Computed values

BaPdGe2 (R-3m), (11-20) surface, 4.3 Å film / r2SCAN+SOC (remark: doubtful) / E_vac − E_F: 3.00 eV
AgZnPO4 (I-4), Sn substituting for P, 1 in 5 / r2SCAN / ΔE_sub: 6.03 eV
La2AsTe (P4/mmm), (110) surface plane, 15.6 Å thick film / vdW-DF2 (remark: doubtful: it includes the strain energy of another functional's geometry) / surface formation energy: 0.45 J/m2
BiMnNa (P4/nmm), Mn_i⁰ center, 24-atom host supercell / r2SCAN (remark: doubtful: the moment doesn't fit the electron count, so bands are partly filled on this k-mesh) / net spin magnetization integrated over the cell: 4.213 Bohr magnetons / largest atomic spin magnetic moment: 4.055 Bohr magnetons
AlZn2MgCa (I-4m2), V_Al⁰ center, 25-atom supercell, elemental reference states / r2SCAN+rVV10 / E_form: 1.60 eV
ThCs2I6, (111) slab, ≈14-Å-thick layer, indices in the ordered crystal's lattice basis / r2SCAN / electron affinity: 2.57 eV
VSn2 (I4/mcm) / MS1 / N(E) within ~0.2 eV of E_F: 0.658 states/eV per atom
Ga8TeSe3S4 (P1), Br_Se center (site 2 of 3), substituted fraction x = 1/6 / rVV10 / ΔE_sub: 0.68 eV